## NbFePd14 (P4/mmm), Au_Pd (site 4 of 5), site fraction 1/28
PBEsol results
near-Fermi-level density of states (DOS, window half-width ≈ 0.4 eV): 1.034 states/eV per atom
spin polarisation of the electronic states near the Fermi level: -9.18 %
total magnetization of the cell: 8.326 μ_B
largest atomic spin magnetic moment: 3.305 μ_B

## Hf2Ni9As (P4/mmm), P substituting for As, 1 in 4
r2SCAN+SOC results
near-Fermi-level density of states (DOS, window half-width ≈ 0.4 eV): 0.443 states/eV per atom

## IrCo6 (P-6m2), Pd substituting for Co (site 4 of 7), 8.33% Pd
r2SCAN results
near-Fermi-level density of states (DOS, window half-width ≈ 0.4 eV): 0.897 states/eV per atom
spin polarisation of the electronic states near the Fermi level: -48.82 %
total magnetization of the cell: 21.24 μ_B
largest atomic spin magnetic moment: 1.967 μ_B

## AuAsO4 (I-4)
PBEsol results
formation enthalpy: -0.71 eV per atom

## ordered Ge0.5Si6.5C (Cm), neutral O_i, pure-element reservoirs, 32-atom supercell
SCAN+rVV10 results
remark: doubtful: it includes the strain energy of another functional's geometry
defect formation energy: -3.42 eV

## InGa6N7 (R3), neutral N_i, pure-element reservoirs, 28-atom supercell
AM05 results
remark: doubtful: it includes the strain energy of another functional's geometry
defect formation energy: 4.11 eV

## CaPbSn2Te2S2 (Imma)
r2SCAN results
D_calc: 5.648 g/cm³
mean distance to the closest neighbouring atom: 3.068 Å
unit-cell parameter a: 8.741 Å
cell length b: 8.753 Å
unit-cell parameter c: 12.36 Å
average distance from Te to its 6 nearest neighbors: 3.092 Å

## CoAuCu4Sn6 (P-3m1)
HSE06 results
near-Fermi-level density of states (DOS, window half-width ≈ 0.4 eV): 0.312 states/eV per atom

## MgRhSi2 (Cmcm)
HSE12s results
near-Fermi-level density of states (DOS, window half-width ≈ 0.2 eV): 0.241 states/eV per atom

## Sn2S3Se (Cm)
rev-vdW-DF2 results
volume per atom: 23.9 Å³ per atom

## KLi2As (Pmmn), (010) surface, 9.9 Å film
PBEsol results
ionization energy: 2.96 eV

## Ba2GeAs2 (P2_1/c)
DD-PBE0 results
calculated largest gap near EF: 0.886 eV
calculated HOMO-LUMO energy gap ΔEHL: 0.886 eV

## Hf2FeCu (P4/mmm)
PET-OMat-S (machine-learned potential) results
c44: 47.71 GPa
Hill-averaged Poisson ratio: 0.347
polycrystalline longitudinal elastic wave velocity vl: 4.010 km/s
isotropic aggregate VS: 1.941 km/s
θD from the mean sound velocity: 256.7 K

## LiTl (Pm-3m), (110)-oriented surface, 12.1 Å thick film
HISS results
calculated electronic band gap: 0.00 eV

## TaWSi4 (P4/mmm), (110)-oriented surface, 9.1 Å thick film
HSE06 results
near-Fermi-level density of states (DOS, window half-width ≈ 0.2 eV): 0.455 states/eV per atom

## IrCo2Ga (F-43m)
vdW-DF-C09 results
near-Fermi-level density of states (DOS, window half-width ≈ 0.4 eV): 1.139 states/eV per atom
spin polarisation of the electronic states near the Fermi level: -65.30 %
largest atomic spin magnetic moment: 1.666 μ_B

## VMnRuZn (F-43m)
PBEsol results
remark: doubtful
volume per atom: 12.6 Å³ per atom

## Pd5Se2 (C2/c), (001)-oriented surface, 8.2 Å thick film
r2SCAN results
calculated electronic band gap: 0.00 eV

## Sc3S2 (R-3c), (0001)-oriented surface, 11.7 Å thick film
r2SCAN results
surface formation energy: 1.25 J/m^2

## YPd8Ga4 (C2/m), Sn_Ga, site fraction 1/8
r2SCAN results
unit-cell parameter a: 10.30 Å
cell length b: 8.823 Å
unit-cell parameter c: 5.368 Å
mean dopant-site bond length (CN = 10): 2.712 Å
change in average atomic volume: 2.044 %

## La5Ir2Sb (Fmmm), neutral V_Sb, pure-element reservoirs, 32-atom supercell
r2SCAN+D3(BJ)-ATM results
defect formation energy: 3.86 eV

## Rb2In2As2O (C2/m)
r2SCAN results
formation enthalpy: -0.93 eV per atom

## Pd8TeS (P-4)
TM results
formation enthalpy: -0.21 eV per atom

## NaCrSe2 (R3m), S_Se (site 2 of 2), site fraction 1/14
PBEsol+DMFT results
maximum dynamically screened moment of a d shell in the paramagnetic state: 3.271 μ_B
instantaneous d-shell moment (maximum over sites): 3.463 μ_B